DFT results

1. tetragonal LaIrGe₃ (#107), at 2 GPa: DFT (PBE) density of states within about 0.2 eV of the Fermi level 0.314 states/eV per atom
2. monoclinic PtReS₄ (#10), at 2 GPa: rev-vdW-DF2 density of states within about 0.2 eV of the Fermi level 0.537 states/eV per atom
3. Ca2CuO2Cl2 (I4/mmm), -1.2% biaxial strain in the (001) plane: DFT (PBEsol) density of states within about 0.2 eV of the Fermi level 0.113 states/eV per atom, energy relative to the unstrained cell 3.063 meV/atom, mean in-plane stress, positive in tension -2.582 GPa
4. tetragonal LaNi₂Ge₂ (#139): WC density of states within about 0.2 eV of the Fermi level 0.798 states/eV per atom